DFT results

With hybrid DFT (HSE06), we obtain for AlYO3 (P2_1/m, no. 11) (remark: doubtful) a mh* (harmonic average over directions) of 1.659 mₑ. Calculations on Sr2Y2AgAuSe6 (Amm2, no. 38) with HISS yield a mh* (harmonic average over directions) of 0.460 mₑ and an enthalpy of mixing ΔH_mix from the Cmcm end members SrYAgSe3 and SrYAuSe3 of -0.519 meV/atom. With DFT (r2SCAN), we obtain for K2Cd2SSe2 (C2/m, no. 12) (remark: doubtful) a mh* (harmonic average over directions) of 0.743 mₑ. With BLYP, we obtain for Pb4SnTe5 (I4/mmm, no. 139) a mh* (harmonic average over directions) of 0.199 mₑ. Calculations on LaGaSe2 (P2_1/m, no. 11) with DFT (LDA) yield a mh* (harmonic average over directions) of 0.278 mₑ. With DFT (r2SCAN), we obtain for Mg2Cd3Se2Te3 (Imm2, no. 44) a mh* (harmonic average over directions) of 0.366 mₑ. Calculations on In3Al2P2As3 (Imm2) with DFT (r2SCAN) yield a mh* (harmonic average over directions) of 0.205 mₑ. With revTPSS, we obtain for Pb3S2Se (P-3m1, no. 164) (remark: doubtful) a mh* (harmonic average over directions) of 0.130 mₑ. Calculations on CsLiCdS2 (P3m1, no. 156) with DFT (LDA) yield a mh* (harmonic average over directions) of 0.615 mₑ. With DFT-PBEsol, we obtain for In2Al3P5 (I-4m2) a mh* (harmonic average over directions) of 0.272 mₑ, a G_Hill of 39.35 GPa, a Young's modulus (Voigt–Reuss–Hill average) of 101.2 GPa, a C11 of 140.4 GPa and a C12 of 36.24 GPa. With DFT (r2SCAN), we obtain for KSnAs (R3m) a mh* (harmonic average over directions) of 0.367 mₑ. Calculations on In6TeS5 (Cm, no. 8) with r2SCAN+D3(BJ) yield a mh* (harmonic average over directions) of 0.331 mₑ, a max. Γ phonon freq. (computed cell) of 305.1 1/cm and an enthalpy of mixing ΔH_mix from the R-3m end members InTe and InS of 12.64 meV/atom.